r²SCAN+rVV10 run on alpha-Bi2Se3, Cl at an interstitial site (remark: the guest may have taken a host atom's site) finished: closest chlorine–bismuth distance, charge state -1 = 2.51 Å